SrIrSi (P213), (001) surface, 12.9 Å film / SOGGA (remark: doubtful: it includes the strain energy of another functional's geometry) / surface energy: 1.13 J/m2
Pt3 Ru1 (No. 123), (110) slab, d_slab = 3.9 Å / PET-MAD-S 1.6 (machine-learned potential) / surface energy: 2.23 J/m2
Al4 Mg1 Y1 (No. 71), (100) slab, d_slab = 11.2 Å / r2SCAN / density of states within about 0.2 eV of the Fermi level: 0.463 states/eV per atom
Br4 Cs1 F2 Rb1 V1 (No. 119) / r2SCAN / net magnetic moment: 0.11 μB/atom
Ge2 S1 Sn4 Te5 (No. 156), Sb dopant on a Te site (site 5 of 5), 1 out of 20 / mBEEF (remark: doubtful: it includes the strain energy of another functional's geometry) / substitution energy: 0.40 eV
Al1 Co6 Mo1 (No. 187), Fe dopant on a Co site (site 2 of 2), 1 out of 18 / PBEsol / substitution energy: 0.08 eV
Ag4 Se5 Te1 (No. 87), (110) slab, d_slab = 6.2 Å / HSE06 (remark: doubtful: it includes the strain energy of another functional's geometry) / surface energy: 0.32 J/m2
Br6 Hg2 Na1 Rb1 (No. 148), (11-20) slab, d_slab = 10.7 Å / PBEsol (remark: doubtful: the cells may differ in a second way, such as a distortion that only some of them made, so their differences needn't come from the stated change) / surface energy: 0.09 J/m2
Sb2 Sc3 Te1 (No. 12), Sn dopant on a Sb site, 1 out of 10 / r2SCAN / density of states within about 0.4 eV of the Fermi level: 0.363 states/eV per atom
tetragonal scheelite BiVO4 (I41/a), Ni substituting for V, 1 in 4 / SCAN+rVV10 (remark: doubtful: it includes the strain energy of another functional's geometry) / substitution energy: 9.07 eV
Be2 Hg1 S6 Zn3 (No. 5), (100) slab, d_slab = 11.1 Å / LDA / computed band gap: 2.10 eV
Ca1 Mg1 Y2 (No. 99), Zr dopant on a Ca site, 1 out of 8 / SG4 / density of states within about 0.4 eV of the Fermi level: 1.291 states/eV per atom
1T-chromium ditelluride / LDA / density of states within about 0.2 eV of the Fermi level: 0.545 states/eV per atom / mean Fermi velocity: 4.837 10⁵ m/s / spin polarisation near the Fermi level: 53.07 % / largest spin moment on one atom: 2.447 μB
Ba1 Cu1 Ni1 O5 Y1 (No. 99), neutral Cu vacancy, 36-atom host supercell / r2SCAN / density of states within about 0.4 eV of the Fermi level: 0.242 states/eV per atom / spin polarisation near the Fermi level: 53.98 % / net spin moment of the cell: 2.985 μB / largest spin moment on one atom: 1.063 μB
Ca1 Cu2 O4 (No. 53), Zn dopant on a Cu site, 1 out of 8 / PBEsol (remark: doubtful: two programs disagree under PBEsol) / substitution energy: -0.32 eV
Al3 Cu1 Y2 (No. 156), Ag dopant on a Cu site, 1 out of 4 / PBEsol / density of states within about 0.4 eV of the Fermi level: 0.536 states/eV per atom
Al1 As2 In5 N4 (No. 156) / r2SCAN / density of states within about 0.4 eV of the Fermi level: 0.137 states/eV per atom
Hf1 Nb1 Ta1 (No. 156), (11-20) slab, d_slab = 11.7 Å / r2SCAN+SOC / computed band gap: 0.00 eV
F5 H2 K2 O1 V1 (No. 15), neutral vanadium vacancy, 44-atom supercell, referenced to the pure elements / r2SCAN (remark: doubtful: two programs disagree under PBEsol) / formation energy: 6.54 eV
orthorhombic perovskite zinc metagermanate, Mo dopant on a Ge site, 1 out of 8 / PBEsol / net spin moment of the cell: 1.926 μB / largest spin moment on one atom: 1.073 μB
Cu4 P2 Sc1 (No. 166) / r2SCAN / lattice constant a: 3.922 Å / lattice constant c: 21.11 Å / density: 6.397 g/cm³ / mean distance to the nearest neighbour: 2.383 Å / shortest distance between two atoms: 2.306 Å
Co4 Fe1 Pd2 Pt3 (No. 25) / EAM (force field) / shear modulus (Hill average): 64.19 GPa / Young's modulus (Hill average): 175.4 GPa / highest zone-centre vibration of the computed cell: 252.4 cm⁻¹ / energy of mixing from FeCo4Pt5 and FeCo4Pd5 in the Pmmm structure: 6.463 meV/atom / Poisson's ratio (Hill average): 0.366 / longitudinal speed of sound in a polycrystal: 4.669 km/s
AgAu3Hg4Se2S2 (P1) / SOGGA / mean electron effective mass: 0.21 m_e
TlFeBr3 (Pnma), (010) surface, 7.6 Å film / PBEsol / ionization energy: 4.72 eV